Simulation summary

When CHC adsorbed on Ru(0001) precovered with 3.9 CN per nm² (1.02 nm² cell) is calculated with rev-vdW-DF2, the d(C_ads–Ru_surf), shortest is 1.98 Å, the C–C bond length in the adsorbate is 1.40 Å and the internal C-H bond length of the adsorbate is 1.09 Å.